Calculations on dinickel germanide (P6$_3$/mmc) (with the lattice vectors of Ni$_2$Si) with DFT-PBEsol yield a mean density of states in a window of roughly ±0.2 eV centred on E$_F$ of 0.544 states/eV per atom and a maximum local spin moment of 0.000 μ_B.
With DFT-PBEsol, we obtain for Ba3ZrTi2O9 (Pmm2) (at 5 GPa) (remark: doubtful) a directional harmonic mean hole mass ⟨1/m$_h$*⟩⁻¹ of 1.247 m0.